Simulation summary

diamond cubic silicon, carbon interstitial (C<sub>i</sub>)
functional: HSE06
remark: a lower state may be missing; this method missed its lab check
transition level above valence band (+1/0): 0.36 eV
transition level below conduction band (+1/0): 0.78 eV
experimental value: Si (Fd-3m): defect level above the valence band = 0.27 eV (for C, interstitial C, donor), defect level below the conduction band = 0.9 eV (for C, donor (+/0), interstitial)

splitting of chemisorbed Al(CH<sub>3</sub>)ClF into adsorbed Al(CH<sub>3</sub>)F and a chlorine adatom on Al-terminated Al<sub>3</sub>Ta(110)
functional: harmonic transition-state theory on optB88-vdW//rev-vdW-DF2
remark: the same calculation in rev-vdW-DF2 missed its lab check on barriers
log10 of the forward rate constant in s⁻¹ (200 °C): 6.5
log10 of the forward rate constant in s⁻¹ (300 °C): 7.5
log10 of the forward rate constant in s⁻¹ (400 °C): 8.3
log10 of the backward rate constant in s⁻¹ (300 °C, per site at unit coverages): 11.7
log10 of the reaction probability per collision from the gas (300 °C): 0.0

pristine Cu(111), C atom (in C6H16NSi; bonded to H, N and 2 C; one of 2 alike) of reacted SiH3(NiPr2) (split into C6H16NSi (on Cu) and H (on Cu)), 1.14 nm⁻² coverage
functional: PBEsol ΔSCF on r2SCAN+rVV10 geometries
remark: not checked against measurements; other products may be lower; the hole is probably overscreened in this small cell; a charge-transfer final state, so the main line may lie higher
core-level C 1s binding-energy shift (relative to C bonded to H, N and 2 C in gaseous SiH3(NiPr2), after adding the adsorbate-free surface's work function): -0.40 eV

SH⁻ formation via Sb atom loss upon electron attachment to gas-phase Sb(SH)
functional: B2GP-PLYP-D3(BJ)//ωB97X-D3(BJ)
remark: not checked against measurements
thermochemical threshold energy at 0 K: 0.16 eV

(101) surface of α-cristobalite SiO<sub>2</sub> with 4.9 Q³ silanols/nm², band of the Si-O stretch of OH bonded to Si (mixed with the bend of OH bonded to Si; motion of the slab's own bonds; 3 modes per cell) at the reacting site before the step O-H* + Mo(NtBu)2(NMe2)2 → O-Mo(NtBu)2(NMe2)* + HNMe2, computational cell 1.6 nm² in area
functional: PBEsol
remark: such values missed their lab check in r2SCAN+rVV10
harmonic wavenumber (intensity-weighted mean): 894 cm-1

gaseous Ru(chd)(CO)3⁺, doublet, cation of: tricarbonyl(1,3-cyclohexadiene)ruthenium
functional: ωB97X-D3(BJ)
shortest Ru-C distance (center to ligand): 1.938 Å
longest Ru-C distance (center to ligand): 2.314 Å
smallest C-Ru-C angle: 93 degrees
largest C-Ru-C angle: 95 degrees
smallest C-Ru-chd angle: 107 degrees
largest C-Ru-chd angle: 129 degrees

bare Rh(111), reaction W(CO)5* → W(CO)4* + CO* (further dissociation; following W(CO)6 → W(CO)5* + CO*; the grafted W is bonded to four Rh of the surface), 0.99 nm² cell
functional: r2SCAN+rVV10
remark: not checked against measurements; r2SCAN+rVV10's magnetism here may be an artefact; the reference surface isn't in its lowest form
reaction energy: -0.73 eV

decomposition of surface-bound H<sub>2</sub>O to surface-bound OH and hydrogen adatom on Mo(321)
functional: r2SCAN+rVV10//rev-vdW-DF2
remark: not checked against measurements
reaction energy (each species adsorbed separately): -1.91 eV

gas-phase oxidative addition of Si<sub>2</sub>H<sub>6</sub> to Ru(tmm)(CO)<sub>2</sub> to give Ru(SiH<sub>3</sub>)<sub>2</sub>(tmm)(CO)<sub>2</sub>, tmm: trimethylenemethane
functional: transition-state theory with Eckart tunneling on PW6B95-D3(BJ)//ωB97X-D3(BJ)
remark: the same calculation in ωB97M-V missed its lab check on rates; overstated, as the saddle lies below the reactants; may be far slower at low pressure
log10 of the rate constant in cm³ molecule⁻¹ s⁻¹ (100 °C, high-pressure limit): -11.6
log10 of the rate constant in cm³ molecule⁻¹ s⁻¹ (200 °C, high-pressure limit): -12.3
log10 of the rate constant in cm³ molecule⁻¹ s⁻¹ (300 °C, high-pressure limit): -12.7
log10 of the rate constant in cm³ molecule⁻¹ s⁻¹ (400 °C, high-pressure limit): -13.0

adsorbed TiCl<sub>4</sub> on clean anatase-TiO<sub>2</sub>(101), intact molecule, surface coverage 0.86 nm^-2
functional: r2SCAN+rVV10
net Bader charge on the adsorbate: -0.06 e
vacuum level shift on adsorption: 0.79 eV

Al (aluminum) (#225), indium replacing aluminum at the intrinsic stacking fault on the (111) plane, bulk site taken as the zero of energy
functional: r2SCAN (VASP)
remark: not checked against measurements
site energy (1.2 Å from the fault's middle, in hexagonal stacking): -0.041 eV
site energy (3.5 Å from the fault's middle, in cubic stacking): 0.011 eV
site energy (5.8 Å from the fault's middle, in cubic stacking): -0.007 eV
site energy (10.4 Å from the fault's middle, in cubic stacking): 0.002 eV

gas-phase reaction SiMe3Et → SiHMe3 + C2H4
functional: transition-state theory on ωB97M-V//PBE0-D3(BJ)
remark: not checked against measurements
log10 of the high-pressure rate constant in s⁻¹ (200 °C): -29.2
log10 of the high-pressure rate constant in s⁻¹ (300 °C): -21.8
log10 of the high-pressure rate constant in s⁻¹ (400 °C): -16.6

a-InGaZnO<sub>4</sub> cooled at a rate of 3 × 10¹² K/s, Ga atom (bonded to 5 O; 3.50 Å from the defect) at an O vacancy (charge 0; the missing O was bonded to 1 In, 1 Ga and 1 Zn; nearest metals Ga at 1.5 Å, Zn at 1.8 Å, In at 1.8 Å, In at 3.4 Å and Zn at 3.4 Å)
functional: r2SCAN
remark: not checked against measurements; a learned potential made the glass; with the core hole its sign may differ
initial-state Ga 1s binding-energy shift (relative to its element's mean in the defect-free film): 0.31 eV
initial-state Ga 1s binding-energy shift (relative to the same atom without the defect): 0.06 eV

amorphous HfO<sub>2</sub> with 6.7×10¹⁴ OH/cm², HfCl4 adsorbed on a full inhibitor layer of (dimethylamino)trimethylsilane (bound by SiMe3(NMe2) + H* → SiC3H9* + C2H7N; 2.5 per nm²), in-plane cell area 1.19 nm², pressure of the gas 10 Pa
functional: transition-state theory on HSE06-D3(BJ)//r2SCAN+rVV10
remark: not checked against measurements; one patch of a glass that a learned potential made; with estimated vibrations
log10 of the equilibrium fractional coverage by the intact molecule, ignoring reactions (250 °C): -0.5

NiAl (nickel monoaluminide) (#221), bound F–vacancy pair, with the vacancy on the Ni site,
functional: r2SCAN
remark: not checked against measurements
log10 of the vacancies per host atom needed to trap half of the F (100 °C): -28.0
log10 of the vacancies per host atom needed to trap half of the F (400 °C): -15.9
log10 of the vacancies per host atom needed to trap half of the F (800 °C): -10.3

the gas-phase dissociative electron attachment e⁻ + V(NH2)2 → V(NH2)⁻ + NH2
functional: ωB97M-V//ωB97X-D3(BJ)
remark: not checked against measurements
thermochemical threshold energy at 0 K: 3.12 eV

NiSi (nickel monosilicide) (#62), at stoichiometry
functional: RPBE + transition-state theory with r2SCAN vibrations
remark: the same calculation in r2SCAN missed its lab check on diffusion in compounds; a lower path may exist
Arrhenius activation energy at 300 °C of the net-transport (not tracer) diffusivity of Ni (along c): 3.04 eV
log10 of the net-transport (not tracer) diffusivity of Ni in cm²/s at 100 °C (along c): -40.3
log10 of the net-transport (not tracer) diffusivity of Ni in cm²/s at 300 °C (along c): -26.0
log10 of the net-transport (not tracer) diffusivity of Ni in cm²/s at 400 °C (along c): -22.0

pristine W(110), ordered monolayer of the phosphonic acid C4H11O3P (R-PO(OH)2 → RPO3* + H2, R = butyl), 4.72 molecules/nm², 1 per cell
functional: rev-vdW-DF2
remark: this kind of calculation missed its lab check; such changes were mostly too negative
change in work function on coating: -1.74 eV

surface reaction Al(CH<sub>3</sub>CH(CH<sub>2</sub>)CH<sub>3</sub>)2(acac)(ads) → Al(CH<sub>3</sub>CH(CH<sub>2</sub>)CH<sub>3</sub>)(acac)(ads) + CH<sub>3</sub>CH(CH<sub>2</sub>)CH<sub>3</sub>(ads) on Al/Sc-terminated Al<sub>3</sub>Sc(111), acac: acetylacetonate
functional: rev-vdW-DF2
remark: this method puts whole depositions too far uphill
reaction energy (each species adsorbed separately): -0.30 eV

β-Si<sub>3</sub>N<sub>4</sub>(0001) functionalized with NH<sub>2</sub> at 6.0/nm² and NH at 6.0/nm², band of the rock of NH2 bonded to Si (one mode per cell) at the reacting site after the step N-H* + SiMe3Cl → N-SiMe2Cl* + CH4, computational cell 1.5 nm² in area
functional: rev-vdW-DF2
remark: not checked against measurements; the product may have lower forms; less sure, as it couples to atoms that were held
infrared intensity (per cell, field normal to the surface): 3.3 km/mol

O2 on Se's site in free-standing monolayer PdSe2 (pentagonal)
functional: HSE06
remark: a hybrid suits the metal reservoir poorly; a lower bound, as the guest's own compounds aren't counted; not checked against measurements
formation energy when neutral (Se-rich, with O from O2 gas): 0.00 eV
formation energy when neutral (Pd-rich, with O from O2 gas): -0.65 eV

freestanding (110)-oriented monoclinic ZrO<sub>2</sub> (P21/c) thin film with a thickness of 8 cation layers, -3% in-plane biaxial strain, unpassivated
functional: r2SCAN+rVV10
remark: not checked against measurements; the k-mesh can miss a band edge
ionisation energy (mean of both faces): 5.90 eV
electron affinity (mean of both faces): 1.84 eV
calculated band gap (counting any surface states): 4.07 eV

+3.0% biaxially strained clean GaN(10-10), neutral C atom on N's site, slab model with a 1.40 nm² lateral cell
functional: r2SCAN+rVV10
remark: this method missed its lab check
segregation energy from the sixth atomic layer to the top atomic layer (negative if favourable): -0.75 eV
segregation energy from the sixth atomic layer to the second atomic layer (negative if favourable): -0.56 eV
segregation energy from the sixth atomic layer to the third atomic layer (negative if favourable): -0.41 eV
segregation energy from the sixth atomic layer to the fourth atomic layer (negative if favourable): -0.06 eV

reaction Ti(N(CH3)2)2Cl2* + H* → Ti(N(CH3)2)2Cl* + HCl* on Si-terminated C54-TiSi2(111)
functional: optB88-vdW//rev-vdW-DF2
remark: the same calculation in rev-vdW-DF2 missed its lab check
activation barrier from the separately adsorbed reactants: 1.92 eV

W on Ru's site in amorphous Ru72B28, mean over sites
functional: PBEsol on r2SCAN geometries
remark: the same calculation in r2SCAN missed its lab check; a learned potential made the glass; other atoms move most in some hops; sites were chosen for an easy hop of the host's atom
activation energy of the vacancy hop relative to Ru's own (barrier difference less binding): -0.20 eV

amorphous In-Ga-Zn oxide (In:Ga:Zn = 4:1:1), In atom (bonded to 6 O; to 5 O without the defect; 2.99 Å from the defect) at interstitial H (charge -1; as H on metal; nearest metals In at 1.8 Å, In at 2.0 Å, In at 2.9 Å, In at 3.0 Å and Ga at 3.0 Å)
functional: r2SCAN
remark: such values missed their lab check, which had only other elements; a learned potential made the glass; usually not the lowest form at this charge
quadrupole coupling C_Q of ¹¹⁵In: 245 MHz
field-gradient asymmetry η: 0.49

substitutional Ru on the Hf site in amorphous Hf<sub>41</sub>Si<sub>11</sub>N<sub>48</sub>, mean of the per-site values
functional: PBEsol on r2SCAN geometries
remark: not checked against measurements; a learned potential made the glass; the electronic state varies in some hops; some hops differ from the host atom's; some hops don't start from their lowest state; sites were chosen for an easy hop of the host's atom
activation energy of the vacancy hop relative to Hf's own (barrier difference less binding): -0.20 eV

(0001) face of 4H-SiC with a single OH on every outermost silicon, MoOCl4 adsorbed, 0.98 nm² of surface per supercell
functional: optB88-vdW//r2SCAN+rVV10
remark: not checked against measurements; an electron probably moves on adsorption; on the hexagonally stacked one of this polytype's two terraces
molecular adsorption energy (negative if bound): -0.69 eV

wurtzite gallium nitride, germanium–vacancy complex (Ge<sub>Ga</sub>–V<sub>Ga</sub>), charge -1, spin 1/2, about Cs symmetry, nucleus: Ge with 4 N at 1.79 to 1.91 Å, part of the defect, 5.12 Å from the atom with the most spin
functional: r2SCAN on HSE06 geometries
quadrupole coupling eQVzz/h of ⁷³Ge: 36.9 MHz
net spin on the atom (in its Voronoi cell): 0.000 electrons

isolated neutral B–Hf diatomic system, lowest-energy state found, zero impact parameter, as a function of c.m. collision energy
functional: scalar-relativistic r2SCAN
remark: not checked against measurements
distance of closest approach (at 1000 eV): 0.4117 Å
distance of closest approach (at 3000 eV): 0.2685 Å

gaseous CClBr2I, name: dibromochloroiodomethane
functional: ωB97M-V//ωB97X-D3(BJ)
change in the anion's energy on relaxing from the neutral's geometry: -0.94 eV

reaction PbI<sub>4</sub>(g) + e⁻ → PbI<sub>3</sub>⁻(g) + I(g)
functional: ωB97M-V//ωB97X-D3(BJ)
remark: not checked against measurements
thermochemical threshold energy at 0 K: -2.80 eV